Simulation summary

a Si dangling bond (backed by two Si and one O) near the interface of HfO2/SiO2 on Si(001), 0.6 Å into the Si from interface 1, the upper (001) face of Si against SiO2, total charge 0, reaction: Si• + HCl → Si-Cl + H
functional: HSE06 + transition-state theory with a kT/h prefactor
remark: one path at one site in one model; the released atom ends up bonded, not free; not checked against measurements
order of magnitude, log10(k/s⁻¹), of the forward rate with zero-point vibrational energy correction at 125 °C: 8.3
order of magnitude, log10(k/s⁻¹), of the forward rate with zero-point vibrational energy correction at 400 °C: 10.4

•Si≡O3 defect near the interface of SiO2 on Si-strained Si0.75Ge0.25(001), 3.6 Å into the amorphous SiO2 from interface 2, total charge 0, reaction: Si• + HF → Si-F + H
functional: r2SCAN + transition-state theory with a kT/h prefactor
remark: one path at one site in one model; the released atom ends up bonded, not free; not checked against measurements
order of magnitude, log10(k/s⁻¹), of the forward rate with zero-point vibrational energy correction at 125 °C: 2.6
order of magnitude, log10(k/s⁻¹), of the forward rate with zero-point vibrational energy correction at 400 °C: 7.0

N3≡Si• dangling bond near the Si3N4/GaN polar-face interfaces, 1.0 Å into the amorphous Si3N4 from interface 2, the N face, (000-1), of GaN against Si3N4, total charge 0, reaction: Si-H + NH3 → Si-NH2 + H2
functional: RPBE + transition-state theory with a kT/h prefactor
remark: one path at one site in one model; not checked against measurements
order of magnitude, log10(k/s⁻¹), of the forward rate with zero-point vibrational energy correction at 125 °C: -8.3
order of magnitude, log10(k/s⁻¹), of the forward rate with zero-point vibrational energy correction at 400 °C: 0.6
base-10 logarithm of the reverse rate constant (s⁻¹) including zero-point energy at 125 °C: -1.3
base-10 logarithm of the reverse rate constant (s⁻¹) including zero-point energy at 400 °C: 4.8

a regular Al-O bond near the interface of Al2O3 on As-terminated In0.5Ga0.5As(001), 1.0 Å into the amorphous Al2O3 from interface 1, the upper As-terminated (001) face of In0.5Ga0.5As against Al2O3, total charge 0, reaction: Al-O + H2 → Al-H + H-O
functional: r2SCAN+rVV10 + transition-state theory with a kT/h prefactor
remark: one path at one site in one model; the bonds that change differ from those named; not checked against measurements
order of magnitude, log10(k/s⁻¹), of the forward rate with zero-point vibrational energy correction at 125 °C: -15.6
order of magnitude, log10(k/s⁻¹), of the forward rate with zero-point vibrational energy correction at 400 °C: -3.7
base-10 logarithm of the reverse rate constant (s⁻¹) including zero-point energy at 125 °C: 10.4
base-10 logarithm of the reverse rate constant (s⁻¹) including zero-point energy at 400 °C: 11.7

near-interfacial In DB backed by one O and two As in the HfO2/InAs(001) heterostructure (In-terminated substrate), 0.3 Å into the InAs from interface 1, the upper cation-terminated (001) face of InAs against HfO2, total charge 0, reaction: In• + H2 → In-H + H
functional: RPBE + transition-state theory with a kT/h prefactor
remark: one path at one site in one model; the released atom ends up bonded, not free; an end point may not be fully relaxed; not checked against measurements
order of magnitude, log10(k/s⁻¹), of the forward rate with zero-point vibrational energy correction at 125 °C: -2.6
order of magnitude, log10(k/s⁻¹), of the forward rate with zero-point vibrational energy correction at 400 °C: 4.0

Si DB with three O nearest neighbours near the Si(001)/SiO2 interface (model #3), 3.6 Å into the amorphous SiO2 from interface 2, total charge 0, reaction: Si• + H2 → Si-H + H
functional: r2SCAN + transition-state theory with a kT/h prefactor
remark: one path at one site in one model; the same calculation in HSE06 missed its lab check
order of magnitude, log10(k/s⁻¹), of the forward rate with zero-point vibrational energy correction at 125 °C: 8.6
order of magnitude, log10(k/s⁻¹), of the forward rate with zero-point vibrational energy correction at 400 °C: 10.6

•Si≡C3 defect near the Al2O3/4H-SiC(0001) interface, 0.8 Å into the 4H-SiC from interface 1, the Si face, (0001), of 4H-SiC against Al2O3, total charge 0, reaction: Si-H → bare Si + H in a nearby bond
functional: RPBE + transition-state theory with a kT/h prefactor
remark: one path at one site in one model; the bonds that change differ from those named; the same calculation in HSE06 missed its lab check
order of magnitude, log10(k/s⁻¹), of the forward rate with zero-point vibrational energy correction at 125 °C: -39.0
order of magnitude, log10(k/s⁻¹), of the forward rate with zero-point vibrational energy correction at 400 °C: -17.5
base-10 logarithm of the reverse rate constant (s⁻¹) including zero-point energy at 125 °C: 7.6
base-10 logarithm of the reverse rate constant (s⁻¹) including zero-point energy at 400 °C: 10.0

a Si dangling bond (backed by one Ge, one O and one Si) near the interface of HfO2/SiO2 on Si0.5Ge0.5(001) strained to Si, 0.4 Å into the Si0.5Ge0.5 from interface 4, the lower (001) face of Si0.5Ge0.5 against SiO2, total charge 0, reaction: Si• + H2 → Si-H + H
functional: HSE06 + transition-state theory with a kT/h prefactor
remark: one path at one site in one model; the released atom ends up bonded, not free; this method missed its lab check
order of magnitude, log10(k/s⁻¹), of the forward rate with zero-point vibrational energy correction at 125 °C: 2.2
order of magnitude, log10(k/s⁻¹), of the forward rate with zero-point vibrational energy correction at 400 °C: 6.8